Computed values

Within GGA-PBEsol, orthorhombic CaSnS2 in Cmmm is found to have a shear modulus (Hill average) of 33.12 GPa, a Young's modulus (Hill average) of 84.23 GPa, a highest zone-centre vibration of the computed cell of 238.7 cm⁻¹, a Poisson's ratio (Hill average) of 0.272, a longitudinal speed of sound in a polycrystal of 5.137 km/s and a transverse speed of sound in a polycrystal of 2.877 km/s.

orthorhombic NbW3Se8 in Pmm2 (-3% biaxial strain in the (010) plane, other dimensions held) was studied in LDA (remark: doubtful), where its density of states within about 0.4 eV of the Fermi level equals 0.291 states/eV per atom.

tetragonal YFeGa3Ge in I4mm was studied in GGA-PBE, where its volume equals 18.1 Å³ per atom.

As measured, Ba0.5Sr0.5TiO3 (alloy, Pm-3m) has an optical gap of 3.05 eV (film, spin-coated at 5500 rpm on Si, annealed at 850 C, Tauc plot from reflectance). tetragonal BST50 in P4mm (+0.8% biaxial strain in the (001) plane) was studied in r²SCAN, where its calculated band gap equals 2.22 eV.

Within PET-OMat-S (machine-learned potential), hexagonal tantalum phosphide in P-6m2 is found to have a volume of 15.9 Å³ per atom.

monoclinic PtNi7Ge2Si6 in Pm was studied in MACE-MPA-0 (machine-learned potential), where its bulk modulus equals 158 GPa.

Within GGA-PBE, a freestanding sheet of ZrPtS2Se2 (+3% uniaxial strain in its plane, at right angles to a shortest lattice vector, other dimensions held) (remark: doubtful) is found to have a hole mass (harmonic mean over directions) of 0.363 m_e.

tetragonal Fe6CoNi5 in P4/mmm (+3% biaxial strain in the (001) plane) was studied in GGA-PBEsol, where its volume equals 11.0 Å³ per atom.

Within GGA-PBE, hexagonal TaAl in P-6m2 is found to have a volume of 17.3 Å³ per atom.

trigonal Co2Cu in P-3m1 (+3% biaxial strain in the (0001) plane) was studied in MEAM (force field), where its energy relative to the unstrained cell equals 18.06 meV/atom and its mean in-plane stress, positive in tension equals 7.923 GPa.

monoclinic Sn5CdO6 in Pm (on the lattice of Sn5ZnO6) was studied in PBE+D3(BJ), where its density of states within about 0.4 eV of the Fermi level equals 0.098 states/eV per atom.

InAl2NP2 in P3m1 (on the lattice of GaAl2NP2) was studied in GGA-PBE, where its mean distance to the nearest neighbour equals 2.199 Å and its mean distance from the In site to its first shell of neighbours equals 2.149 Å.